Simulation summary

Within G0W0 from r2SCAN, ScGeTe₃ (R3̄) (start: r²SCAN, carriers: electrons) is found to have an electron mass by G0W0, in the lightest direction of 0.44 mₑ, an assured density-of-states mass of the electrons by G0W0 of 2.98 mₑ, a complexity factor of the electrons by G0W0 of 9.5 and an assured complexity factor of the electrons by G0W0 of 9.5.